{"compound": "low-density a-InGaZnO₄ (ρ = 5.24 g/cm³)", "system": "H atom (neighbours Ga at 1.60 Å (which has 3 O), Zn at 1.93 Å (3 O); nearest O at 2.69 and 2.72 Å) at an O vacancy holding two H (charge +1; as two H on metals; the missing O was bonded to 2 Ga and 2 Zn; nearest metals Ga at 1.8 Å, Zn at 2.1 Å, Ga at 2.7 Å, Zn at 3.0 Å and Zn at 3.6 Å)", "method": "LAK on r²SCAN geometries", "remark": "a learned potential made the glass; the structure isn't a minimum in HSE06; this form is never the stable one in HSE06", "isotropic ¹H hyperfine coupling [MHz]": 6.2, "principal ¹H hyperfine value (smallest in size) [MHz]": 4.7, "principal ¹H hyperfine value (middle in size) [MHz]": 4.9, "principal ¹H hyperfine value (largest in size) [MHz]": 9.1}
{"compound": "a-In–Ga–Zn–O with cation ratio In:Ga:Zn = 1:3:6", "system": "H atom (neighbours Zn at 1.79 Å (which has 5 O); nearest O at 2.39 and 2.60 Å) with the most spin in its sphere at interstitial H (charge 0; as H on metal; nearest metals Zn at 1.8 Å, Ga at 2.8 Å, Zn at 2.9 Å, Zn at 3.0 Å and Zn at 3.2 Å)", "method": "HSE06 on r²SCAN geometries", "remark": "a learned potential made the glass; the structure isn't a minimum in HSE06; this form is never the stable one in HSE06", "isotropic ¹H hyperfine coupling [MHz]": 1200, "principal ¹H hyperfine value (smallest in size) [MHz]": 1197, "principal ¹H hyperfine value (middle in size) [MHz]": 1199, "principal ¹H hyperfine value (largest in size) [MHz]": 1203}
{"compound": "non-crystalline Ga₂O₃", "system": "H atom (neighbours Ga at 1.59 Å (which has 3 O), Ga at 2.02 Å (4 O); nearest O at 2.73 and 2.74 Å) at an O vacancy holding two H (charge +1; as one H on metal and a hydroxyl; the missing O was bonded to 3 Ga; nearest metals Ga at 1.9 Å, Ga at 1.9 Å, Ga at 2.5 Å, Ga at 3.3 Å and Ga at 3.5 Å)", "method": "HSE06 on r²SCAN geometries", "remark": "not checked against measurements; a learned potential made the glass; this form is never the stable one in HSE06", "isotropic ¹H hyperfine coupling [MHz]": 2.1, "principal ¹H hyperfine value (smallest in size) [MHz]": -2.1, "principal ¹H hyperfine value (middle in size) [MHz]": -2.4, "principal ¹H hyperfine value (largest in size) [MHz]": 10.7}
{"compound": "amorphous indium-zinc oxide (1:3 In:Zn)", "system": "H atom (neighbours Zn at 1.89 Å (which has 5 O), Zn at 2.18 Å (4 O); nearest O at 2.19 and 2.48 Å) with the most spin in its sphere at interstitial H (charge 0; as H on metal; nearest metals Zn at 1.9 Å, Zn at 2.2 Å, Zn at 2.7 Å, Zn at 2.7 Å and Zn at 2.9 Å)", "method": "LAK on r²SCAN geometries", "remark": "a learned potential made the glass; this form is never the stable one in HSE06", "isotropic ¹H hyperfine coupling [MHz]": 1071, "principal ¹H hyperfine value (smallest in size) [MHz]": 1067, "principal ¹H hyperfine value (middle in size) [MHz]": 1072, "principal ¹H hyperfine value (largest in size) [MHz]": 1075}
{"compound": "a-In–Ga–Zn–O with cation ratio In:Ga:Zn = 1:3:2", "system": "H atom (neighbours Zn at 1.60 Å (which has 4 O); nearest O at 2.52 and 2.56 Å) with the most spin in its sphere at interstitial H (charge 0; as H on metal; nearest metals Zn at 1.6 Å, Ga at 2.5 Å, Zn at 2.8 Å, Ga at 3.0 Å and In at 3.2 Å)", "method": "LAK on r²SCAN geometries", "remark": "a learned potential made the glass; the structure isn't a minimum in HSE06; this form is never the stable one in HSE06", "isotropic ¹H hyperfine coupling [MHz]": 789, "principal ¹H hyperfine value (smallest in size) [MHz]": 788, "principal ¹H hyperfine value (middle in size) [MHz]": 789, "principal ¹H hyperfine value (largest in size) [MHz]": 790}
{"compound": "amorphous indium-gallium oxide (3:1 In:Ga)", "system": "H atom (neighbours Ga at 1.66 Å (which has 3 O), In at 1.96 Å (5 O); nearest O at 2.71 and 2.72 Å) at an O vacancy holding one H (charge 0; as H on metal; the missing O was bonded to 2 In and 2 Ga; nearest metals Ga at 2.0 Å, In at 2.3 Å, Ga at 2.4 Å, In at 2.4 Å and Ga at 3.4 Å)", "method": "r²SCAN", "remark": "not checked against measurements; a learned potential made the glass; it may ionize in a larger cell; this form is never the stable one in HSE06", "isotropic ¹H hyperfine coupling [MHz]": 2.5, "principal ¹H hyperfine value (smallest in size) [MHz]": 1.8, "principal ¹H hyperfine value (middle in size) [MHz]": 2.0, "principal ¹H hyperfine value (largest in size) [MHz]": 3.7}
{"compound": "a-In–Ga–Zn–O with cation ratio In:Ga:Zn = 5:1:6", "system": "H atom (neighbours Zn at 1.71 Å (which has 3 O), Zn at 1.85 Å (3 O), Zn at 1.96 Å (4 O); nearest O at 2.57 and 2.59 Å; H at 1.96 Å) at an O vacancy holding two H (charge +1; as two H on metals; the missing O was bonded to 4 Zn; nearest metals Zn at 1.8 Å, Zn at 1.9 Å, Zn at 1.9 Å, Zn at 2.1 Å and Ga at 3.5 Å)", "method": "r²SCAN", "remark": "a learned potential made the glass; the structure isn't a minimum in HSE06; this form is never the stable one in HSE06", "isotropic ¹H hyperfine coupling [MHz]": 392, "principal ¹H hyperfine value (smallest in size) [MHz]": 390, "principal ¹H hyperfine value (middle in size) [MHz]": 393, "principal ¹H hyperfine value (largest in size) [MHz]": 394}
{"compound": "a-In–Ga–Zn–O with cation ratio In:Ga:Zn = 1:1:2", "system": "H atom (neighbours Zn at 1.83 Å (which has 3 O), In at 1.88 Å (5 O); nearest O at 2.58 and 2.62 Å) at an O vacancy holding one H (charge 0; as H on metal; the missing O was bonded to 2 In and 2 Zn; nearest metals In at 1.9 Å, Zn at 2.0 Å, Zn at 2.2 Å, In at 2.7 Å and Zn at 3.5 Å)", "method": "r²SCAN", "remark": "not checked against measurements; a learned potential made the glass; this form is never the stable one in HSE06", "isotropic ¹H hyperfine coupling [MHz]": 63.4, "principal ¹H hyperfine value (smallest in size) [MHz]": 59.9, "principal ¹H hyperfine value (middle in size) [MHz]": 61.0, "principal ¹H hyperfine value (largest in size) [MHz]": 69.3}
{"compound": "amorphous Ga-Zn oxide (Ga:Zn = 5:1)", "system": "H atom (neighbours Zn at 1.93 Å (which has 4 O), Ga at 2.16 Å (4 O); nearest O at 2.29 and 2.40 Å) with the most spin in its sphere at interstitial H (charge 0; as H on metal; nearest metals Zn at 1.9 Å, Ga at 2.2 Å, Ga at 2.8 Å, Ga at 2.9 Å and Ga at 3.0 Å)", "method": "HSE06 on r²SCAN geometries", "remark": "a learned potential made the glass; this form is never the stable one in HSE06", "isotropic ¹H hyperfine coupling [MHz]": 1204, "principal ¹H hyperfine value (smallest in size) [MHz]": 1199, "principal ¹H hyperfine value (middle in size) [MHz]": 1203, "principal ¹H hyperfine value (largest in size) [MHz]": 1210}
{"compound": "amorphous indium-zinc oxide (1:2 In:Zn)", "system": "H atom (neighbours Zn at 1.79 Å (which has 4 O), Zn at 1.97 Å (4 O), In at 2.18 Å (5 O); nearest O at 2.37 and 2.52 Å) at interstitial H (charge 0; as H on metal; nearest metals Zn at 1.8 Å, Zn at 2.0 Å, In at 2.2 Å, Zn at 3.1 Å and Zn at 3.1 Å)", "method": "r²SCAN", "remark": "a learned potential made the glass; the structure isn't a minimum in HSE06; this form is never the stable one in HSE06", "isotropic ¹H hyperfine coupling [MHz]": 606, "principal ¹H hyperfine value (smallest in size) [MHz]": 605, "principal ¹H hyperfine value (middle in size) [MHz]": 606, "principal ¹H hyperfine value (largest in size) [MHz]": 609}